DFT results

1. CaRuCuSi2 (I-4m2), -1% biaxial strain in the (001) plane: r2SCAN meta-GGA density of states within about 0.2 eV of the Fermi energy 0.519 states/eV per atom, ⟨σ_∥⟩ (tension positive) -1.659 GPa
2. LaNi12B6 (R-3m): SevenNet-0 (machine-learned potential) bulk modulus K 177 GPa
3. Hf4NbC3N2 (R-3m): OFR2 density of states within about 0.2 eV of the Fermi energy 0.220 states/eV per atom
4. Ti2Pd3 (Cmcm): HSE06 hybrid DFT calculated energy gap 0.00 eV
5. InSb3Se2Te4 (Imm2): MS-PBEl density of states within about 0.2 eV of the Fermi energy 0.488 states/eV per atom
6. Zn3HgCd6S2Te8 (P1): HSE06 hybrid DFT E_form -0.58 eV/atom
7. MnFe3B4 (C2/c): r2SCAN meta-GGA atomic volume 8.2 Å³ per atom
8. monoclinic NiCo2Se4: BEEF-vdW density of states within about 0.2 eV of the Fermi energy 0.673 states/eV per atom
9. MnPd4Ni (P-1): DFT (PBEsol) ρ 10.88 g cm⁻³, mean nearest-neighbor separation 2.643 Å, a 4.698 Å, lattice parameter b 6.077 Å, unit-cell edge length c 6.563 Å, mean Ni-site bond distance (CN = 12) 2.678 Å
10. PbMg3SeTe3 (Pmm2): HSE06 hybrid DFT ρ 4.401 g cm⁻³, mean nearest-neighbor separation 2.733 Å, a 4.654 Å, lattice parameter b 9.094 Å, unit-cell edge length c 6.614 Å, mean Mg-site bond distance (CN = 4) 2.773 Å
11. HfSn2S6, two-dimensional crystal: DFT (PBEsol) IP 6.57 eV
12. NaAgCdSeS (P3m1), +1.5% uniaxial deformation along [1-100]: r2SCAN meta-GGA a 4.344 Å, unit-cell edge length c 14.22 Å, ρ 5.119 g cm⁻³, mean nearest-neighbor separation 2.682 Å, minimum first-shell coordination distance d_min of Ag 2.540 Å, longest Ag–X distance (X = first-shell neighbor) 3.153 Å
13. BaAl2Sn2O8 (P-3): r2SCAN meta-GGA modulus of rigidity (Hill average) 24.12 GPa, polycrystalline Young's modulus (Hill) 65.52 GPa, C11 120.8 GPa, C12 67.52 GPa, C13 53.98 GPa
14. Pb2Te5 (C2/m), in the unit cell of Sn2Te5: HSE06 hybrid DFT calculated energy gap 0.60 eV
15. iron trihydride (Pm-3m): rMS-RPBEl density of states within about 0.2 eV of the Fermi energy 0.438 states/eV per atom, Fermi velocity averaged over the Fermi surface 3.649 10⁵ m/s, spin polarization near E_F -75.61 %, largest local magnetic moment (spin contribution) 0.676 Bohr magnetons
16. La4Ag3Li (Pmm2): r2SCAN meta-GGA E_form -0.16 eV/atom